First-principles data

RPA+ on r2SCAN's orbitals predicts that the neutral point defect V_O (on the site with bonds of Al 1.80, Al 1.94, Al 2.00, Al 2.00 Å) in θ-aluminum(III) oxide (net charge 0) (remark: this method missed its lab check) has a formation energy with respect to 1/2 O2 in the gas phase of 7.34 eV. RPA+ on HSE06's orbitals gives the neutral point defect V_O (on the site with bonds of Zr 2.15, Zr 2.17, Zr 2.26, Zr 2.27 Å) in monoclinic zirconium(IV) oxide (net charge 0) (remark: this method missed its lab check) a formation energy with respect to 1/2 O2 in the gas phase of 6.61 eV.